Calculated properties

Ba15V32Sb2O83(SeO3)15 (P1, No. 1) | r2SCAN | formation energy -2.30 eV/atom
Cu3PaSe4 (P-43m, No. 215) | r²SCAN+rVV10 | formation energy -0.46 eV/atom
AgRu(SO4)2 (C2/m) | r2SCAN | formation energy -1.16 eV/atom
TlPaHf23Si7O64 (P1, No. 1) | r2SCAN | formation energy -3.52 eV/atom
aluminum arsenate (P-1, No. 2) | r2SCAN | formation energy -2.15 eV/atom; vs experimental value: AlAsO4 (P3121): formation enthalpy -1431.1 kJ/mol (298.15 K)
lithium calcium germanate (I-42m, No. 121) | r2SCAN | formation energy -2.45 eV/atom
Hf3Ge (P42/n) | r2SCAN | formation energy -0.52 eV/atom
LiCuMgSnS4 (I-4, No. 82) | HSE06+D3 | formation energy -0.97 eV/atom
HfFe6Si6 (Immm, No. 71) | r2SCAN | formation energy -0.35 eV/atom
AlSi4C4N (Pmn21, No. 31) | r2SCAN | formation energy -0.55 eV/atom
NaIn7Sb7 (P3m1, No. 156) | r²SCAN+rVV10 | formation energy -0.23 eV/atom
WBeSi10C12 (P-42m, No. 111) | r2SCAN | formation energy -0.14 eV/atom
ZnBeTe2 (I-42d) | r2SCAN | formation energy -0.51 eV/atom
Zn2ScGaO5 (P63/mmc, No. 194) | r2SCAN | formation energy -2.37 eV/atom
Cs2LiAlCl6 (Fm-3m, No. 225) | r2SCAN | formation energy -2.09 eV/atom
In2(CN2)3 (Pnnm, No. 58) | r2SCAN | formation energy 0.00 eV/atom
Ni6Ta2Mo2O17 (R32, No. 155) | r²SCAN+U+rVV10 | formation energy -1.92 eV/atom
Mo3Zn (Pm-3n) | r2SCAN | formation energy 0.03 eV/atom
Sc15VRu8OsPt7 (Cm, No. 8) | r2SCAN | formation energy -0.92 eV/atom
Ni3Te (I4/mmm, No. 139) | r2SCAN | formation energy -0.05 eV/atom
Rb3Bi2(PO4)3 (Ia-3d) | r2SCAN | formation energy -2.12 eV/atom
InGa2Te3 (C2/m) | r²SCAN+rVV10 | formation energy -0.42 eV/atom
K2Os2O9 (P21, No. 4) | r2SCAN | formation energy -1.32 eV/atom
Ca2ScAlO5 (Pnma) | r2SCAN | formation energy -3.42 eV/atom
ScInTe2 (R-3m, No. 166) | r2SCAN | formation energy -1.00 eV/atom
BaSrCuGaO3Se (P4/nmm, No. 129) | HSE06+D3 | formation energy -2.17 eV/atom
Hg(HF2)F·H2O (P21/m, No. 11) | r²SCAN+rVV10 | formation energy -1.44 eV/atom
GeSi7C8 (R3m, No. 160) | r2SCAN | formation energy -0.14 eV/atom
CoRhAs (Pnma) | r2SCAN | formation energy -0.25 eV/atom
BaLaMgSbO6 (Pc, No. 7) | PBEsol | formation energy -2.65 eV/atom
ErMgPd (P-62m, No. 189) | r2SCAN | formation energy -0.71 eV/atom
Ta2V2WMo2As2 (I4/mmm, No. 139) | r²SCAN+rVV10 | formation energy -0.28 eV/atom